DFT results

NbCo₂Al (#123) | DFT (PBEsol) | bulk elastic modulus 210 GPa
Heusler TiRu₂Al | r2SCAN meta-GGA | ΔEf -0.8 eV atom⁻¹